Computed values

When an In atom (with a share of the trapped electrons; neighbours O at 2.17, 2.24, 2.26, 2.26 and 2.49 Å; nearest metal In at 2.95 Å; 4.81 Å from the defect) at an O vacancy holding one H (charge -1; as H on metal; the missing O was bonded to 2 In and 1 Ga; nearest metals Ga at 1.6 Å, In at 2.1 Å, In at 2.7 Å, Ga at 3.5 Å and Ga at 3.6 Å) in InGaZnO4 quenched into the amorphous state at 270 K ps⁻¹ is calculated with r2SCAN meta-GGA (remark: such values missed their lab check, which had only other elements; a learned potential made the glass; it may ionize in a larger cell; metals trap two of the electrons, and in HSE06 such forms are almost never as stable as charge +1), the QCC C_Q for In-115 is 99 MHz and the η (EFG) is 0.45.